Calculations on the (105) surface of Y3Sb2Te in Immm with r²SCAN+rVV10 yield a surface energy γ of 0.84 J m⁻².
With DFT (r2SCAN), we obtain for Ca2Cu6As5 in I4/mmm a D_calc of 6.25 g/cm^3, an energy relative to competing phases of 23 meV per atom, an atomization energy per atom of 3.65 eV atom⁻¹ and a DOS at the Fermi level of 0.22 per eV per atom.
Calculations on Ba4Ga2O7 in P21/c with DFT (r2SCAN) yield a D_calc of 5.85 g/cm^3, an energy relative to competing phases of -41 meV per atom and an atomization energy per atom of 5.25 eV atom⁻¹.
With DFT (r2SCAN), we obtain for GdMnSi in P4/nmm an atomic volume of 19.7 Å³ per atom.
Calculations on Ni2SbTe in P-6m2 with DFT (PBEsol) yield a D_calc of 8.81 g/cm^3, an energy relative to competing phases of 13 meV per atom and a DOS at the Fermi level of 0.61 per eV per atom.
Calculations on Ba3SrO4 in Pm-3m with DFT (r2SCAN) yield a B_0 of 79 GPa.
With r²SCAN+rVV10, we obtain for hexaindium heptasulfide(101) in P2_1/m a surface energy γ of 0.45 J m⁻².
Calculations on PbMgF4 in Cmc21 with PBE0 yield an atomic volume of 13.8 Å³ per atom.
Calculations on wurtzite-derived cadmium germanium nitride with r²SCAN's bands fitted to HSE06's (with spin-orbit coupling) yield an energy gap E_g of the band structure used, at the HSE06+SOC level of 2.27 eV.
With DFT (r2SCAN), we obtain for α-PbO2-type germanium(IV) oxide(001) a surface energy γ of 1.53 J m⁻².
Calculations on SrMg4Ni in Pmma with r²SCAN, with independent particles yield a k_film(193 nm) of 1.27 and a n_film(193 nm) of 0.54.
With r²SCANh, we obtain for PbGa2O4 in Ama2 a high-frequency dielectric constant of 3.70, a frequency of the softest optical mode at the Brillouin-zone center of 38 cm⁻¹ and a top of the phonon spectrum at Γ with the LO–TO correction applied of 811 cm⁻¹.